formula; symmetry; system; functional; remark; result
Mg2TaN3; C2/c, monoclinic; (110) surface, MgN-terminated, with Mg beneath, from the bulk band edges; hybrid DFT (HSE06); -; electron affinity 2.03 eV
CuCo(PO4)2; P21/m, monoclinic; (10-1) surface, terminated by 3 O, with Co beneath, from the bulk band edges; hybrid DFT (HSE06); -; ionization potential 9.23 eV
rock-salt scandium monoselenide; -; dilute Mg solute; DFT (r2SCAN); "it replaces Sc; with a chemical potential of -0.27 eV for the replaced atom"; heat of solution from its element 0.60 eV
BaCuSi2P3; P21/m; interstitial H, in the growth that favours it most; r²SCAN with HSE06 band edges; further charges may be stable; "formation energy with Fermi level at valence band top (charge +1) 0.88 eV; formation energy with Fermi level at valence band top (charge -1) 2.71 eV"